| Crystal | Space group | Functional | Remark | Result |
|---|---|---|---|---|
| tetragonal ordered CsTa0.4Nb0.6O2F2 | I4/m, #87 | an optimally tuned hybrid (PBE-based, with a spin-orbit correction) | - | calculated excess of the least direct gap over the band gap, by the optimally tuned hybrid 0.05 eV |
| LuCuO2 | P63/mmc | an optimally tuned hybrid (PBE-based, with a spin-orbit correction) | - | calculated excess of the least direct gap over the band gap, by the optimally tuned hybrid 0.18 eV |
| dolomite-type BaTi(BO3)2 | R-3 | an optimally tuned hybrid (PBE-based, with a spin-orbit correction) | - | calculated excess of the least direct gap over the band gap, by the optimally tuned hybrid 0.00 eV |
| α-AlAsO4 | - | an optimally tuned hybrid (PBE-based, with a spin-orbit correction) | - | calculated excess of the least direct gap over the band gap, by the optimally tuned hybrid 0.07 eV |
| CsSnBi | Pnma | an optimally tuned hybrid (PBE-based, with a spin-orbit correction) | - | calculated excess of the least direct gap over the band gap, by the optimally tuned hybrid 0.11 eV |
| Be5Te4S | Cc | an optimally tuned hybrid (PBE-based, with a spin-orbit correction) | - | calculated excess of the least direct gap over the band gap, by the optimally tuned hybrid 0.54 eV |
| tetragonal LaAlO3 | I4/mcm, #140 | an optimally tuned hybrid (PBE-based, with a spin-orbit correction) | - | calculated excess of the least direct gap over the band gap, by the optimally tuned hybrid 0.06 eV |
| rhombohedral InGaO3 | R3c, #161 | an optimally tuned hybrid (PBE-based, with a spin-orbit correction) | - | calculated excess of the least direct gap over the band gap, by the optimally tuned hybrid 0.07 eV |
| rhombohedral CaInF3 | R3m, #160 | an optimally tuned hybrid (PBE-based, with a spin-orbit correction) | - | calculated excess of the least direct gap over the band gap, by the optimally tuned hybrid 0.49 eV |
| tetragonal Si2BP | I-42d, #122 | an optimally tuned hybrid (PBE-based) | - | calculated excess of the least direct gap over the band gap, by the optimally tuned hybrid 0.00 eV; tuned share of exact exchange at short range 19.4 %; spread of the Wannier function that it's tuned on 1.90 Å² |
| cubic BeB2 | F-43m, #216 | an optimally tuned hybrid (PBE-based) | - | calculated excess of the least direct gap over the band gap, by the optimally tuned hybrid 0.23 eV; tuned share of exact exchange at short range 17.0 %; spread of the Wannier function that it's tuned on 1.56 Å² |
| tetragonal Sm3Si6N11 | P4bm, #100 | an optimally tuned hybrid (PBE-based) | 4f levels left out | calculated excess of the least direct gap over the band gap, by the optimally tuned hybrid 0.01 eV; tuned share of exact exchange at short range 25.6 %; spread of the Wannier function that it's tuned on 1.41 Å² |
| monoclinic Ca2Ga3Si3O12F | P21/m, #11 | an optimally tuned hybrid (PBE-based, with a spin-orbit correction) | - | calculated excess of the least direct gap over the band gap, by the optimally tuned hybrid 0.03 eV |
| 3R-WSe2 | - | an optimally tuned hybrid (PBE-based, with a spin-orbit correction) | - | calculated excess of the least direct gap over the band gap, by the optimally tuned hybrid 0.37 eV |
| orthorhombic ordered Ge0.5Si0.5C | Pmc21, #26 | an optimally tuned hybrid (PBE-based, with a spin-orbit correction) | - | calculated excess of the least direct gap over the band gap, by the optimally tuned hybrid 0.46 eV |
| sulvanite-type Cu3TaTe4 | - | an optimally tuned hybrid (PBE-based, with a spin-orbit correction) | - | calculated excess of the least direct gap over the band gap, by the optimally tuned hybrid 0.62 eV |
| Ag4MoO4 | I-4 | an optimally tuned hybrid (PBE-based, with a spin-orbit correction) | - | calculated excess of the least direct gap over the band gap, by the optimally tuned hybrid 0.24 eV |
| tetragonal ScTaO4 | P-421m, #113 | an optimally tuned hybrid (PBE-based, with a spin-orbit correction) | - | calculated excess of the least direct gap over the band gap, by the optimally tuned hybrid 0.33 eV |
| tetragonal AgAl2SbTe2 | I-4m2, #119 | an optimally tuned hybrid (PBE-based, with a spin-orbit correction) | - | calculated excess of the least direct gap over the band gap, by the optimally tuned hybrid 0.00 eV |
| K2Mg3Te4 | Pm | an optimally tuned hybrid (PBE-based, with a spin-orbit correction) | - | calculated excess of the least direct gap over the band gap, by the optimally tuned hybrid 0.00 eV |
| trigonal YCu3Sc2S6 | P31m, #157 | an optimally tuned hybrid (PBE-based, with a spin-orbit correction) | - | calculated excess of the least direct gap over the band gap, by the optimally tuned hybrid 0.69 eV |
| monoclinic Rb3Ca2VMo2O12 | C2/c, #15 | an optimally tuned hybrid (PBE-based, with a spin-orbit correction) | - | calculated excess of the least direct gap over the band gap, by the optimally tuned hybrid 0.03 eV |
| Zn7O6S | R3 | an optimally tuned hybrid (PBE-based, with a spin-orbit correction) | - | calculated excess of the least direct gap over the band gap, by the optimally tuned hybrid 0.00 eV |
| monoclinic Cu2ZnSiTe2S2 | C2, #5 | an optimally tuned hybrid (PBE-based, with a spin-orbit correction) | - | calculated excess of the least direct gap over the band gap, by the optimally tuned hybrid 0.01 eV |
| monoclinic Nd2PdPtO5 | Pm, #6 | an optimally tuned hybrid (PBE-based) | 4f levels left out | calculated excess of the least direct gap over the band gap, by the optimally tuned hybrid 0.17 eV; tuned share of exact exchange at short range 18.6 %; spread of the Wannier function that it's tuned on 1.31 Å² |